Simulation summary

r2SCAN run on Gd2GeO5 in C2/c finished: elastic stiffness constant C11 = 180 GPa, elastic stiffness constant C12 = 52.5 GPa, elastic stiffness constant C13 = 63.8 GPa, elastic stiffness constant C22 = 137 GPa, elastic stiffness constant C23 = 4.0 GPa, elastic stiffness constant C33 = 149 GPa
r2SCAN run on Tm-Mg compound Tm5Mg24 in I-43m finished: elastic stiffness constant C11 = 86.5 GPa, elastic stiffness constant C12 = 21.0 GPa, elastic stiffness constant C44 = 19.7 GPa
r2SCAN run on Hf-Zr-Zn compound HfZrZn in I4mm finished: elastic stiffness constant C11 = 178 GPa, elastic stiffness constant C12 = 63.4 GPa, elastic stiffness constant C13 = 93.5 GPa, elastic stiffness constant C33 = 149 GPa, elastic stiffness constant C44 = 98.7 GPa, elastic stiffness constant C66 = 40.7 GPa
r2SCAN run on La-Ni-Cu compound La4Ni3Cu in Pmm2 finished: elastic stiffness constant C11 = 75.4 GPa, elastic stiffness constant C12 = 39.8 GPa, elastic stiffness constant C13 = 45.1 GPa, elastic stiffness constant C22 = 77.4 GPa, elastic stiffness constant C23 = 53.9 GPa, elastic stiffness constant C33 = 53.6 GPa